| Formula | Space group | System | Functional | Result | experimental value |
|---|---|---|---|---|---|
| GaAlBi₂ intermetallic | P-4m2 | - | PBE | mean atomic volume 33 Å³ per atom | - |
| NiAs-type MgTe | P6₃/mmc | +2% biaxial strain parallel to (10-10) | PBEsol | total (electronic + ionic) dielectric constant 21 | unstrained MgTe (β, wurtzite, P63mc): static permittivity 6.1 |